DFT results

At the BEEF-vdW on rescaled rev-vdW-DF2 geometries level, the γ-TiAl(110) slab with one Si-for-Al substitution 2.7 Å from its Al-terminated surface (indices of the four-atom cell) (remark: the same calculation in rev-vdW-DF2 missed its lab check on pure metals) shows an E$_{f}$(Si_Al) with respect to solid Si and Al of -0.27 eV and a segregation energy E$_{seg}$ with respect to the same type of site at a depth of 5.5 Å (negative if this site is favoured) of 0.05 eV. At the r2SCAN+rVV10 on rescaled rev-vdW-DF2 geometries level, C in place of one Si atom in the top plane of the Ru/Si-terminated CsCl-type RuSi(110) surface (C relaxes off the site) (remark: the same calculation in rev-vdW-DF2 missed its lab check on pure metals) shows a substitution energy of C for Si (C referenced to gas-phase CH$_{4}$ minus 2 H$_{2}$, Si to solid Si) of 4.48 eV and a segregation energy E$_{seg}$ with respect to the same type of site at a depth of 4.2 Å (negative if this site is favoured) of 0.13 eV. According to r2SCAN+rVV10 on rescaled rev-vdW-DF2 geometries, a single Cl-for-Mo substitution in the uppermost atomic plane of Mo(111) (Cl relaxes off the site) (remark: the same calculation in rev-vdW-DF2 missed its lab check on pure metals; run without spin, though it may be magnetic; metastable, as the impurity lies lower away from the site) has a Cl-for-Mo substitutional energy with μ(Cl) = E(HCl, gas) − ½E(H$_{2}$, gas) and μ(Mo) = E(solid Mo) per atom of -1.30 eV and a segregation energy E$_{seg}$ with respect to the same type of site at a depth of 5.2 Å (negative if this site is favoured) of -5.68 eV. According to rev-vdW-DF2, the O_Ni defect 0.3 Å beneath the Ni/Si-terminated (111) surface of NiSi (axes b < a < c, O relaxes off the site) (remark: this method missed its lab check on pure metals) has a formation energy of substitutional O from gaseous H$_{2}$O, yielding H$_{2}$ gas and ferromagnetic bulk Ni of 0.29 eV. At the RPBE on rescaled rev-vdW-DF2 geometries level, a single Hf dopant replacing a host atom 4.7 Å under the Al(111) surface (remark: the same calculation in rev-vdW-DF2 missed its lab check on pure metals) shows an E$_{f}$(Hf_Al) with respect to solid Hf and Al of -1.07 eV. At the r2SCAN+rVV10 on rescaled rev-vdW-DF2 geometries level, a single Br-for-Nb substitution in the uppermost atomic plane of Nb(110) (Br relaxes off the site) (remark: the same calculation in rev-vdW-DF2 missed its lab check on pure metals; metastable, as the impurity lies lower away from the site) shows a Br-for-Nb substitutional energy with μ(Br) = E(HBr, gas) − ½E(H$_{2}$, gas) and μ(Nb) = E(solid Nb) per atom of -1.66 eV and a segregation energy E$_{seg}$ with respect to the same type of site at a depth of 4.6 Å (negative if this site is favoured) of -3.23 eV. According to r2SCAN+rVV10 on rescaled rev-vdW-DF2 geometries, substitutional C at a top-layer Al site of the Al-terminated Al$_{3}$Ti(110) surface (C relaxes off the site) (remark: the same calculation in rev-vdW-DF2 missed its lab check on pure metals) has a substitution energy of C for Al (C referenced to gas-phase CH$_{4}$ minus 2 H$_{2}$, Al to solid Al) of 3.25 eV and a segregation energy E$_{seg}$ with respect to the same type of site at a depth of 5.4 Å (negative if this site is favoured) of -0.50 eV. At the RPBE on rescaled rev-vdW-DF2 geometries level, a single As dopant replacing a host atom 5.4 Å under the Cu(100) surface (remark: the same calculation in rev-vdW-DF2 missed its lab check on pure metals) shows a reaction energy of As-for-Cu substitution by AsH$_{3}$ gas, with 3/2 H$_{2}$(g) and solid Cu as by-products of -0.17 eV.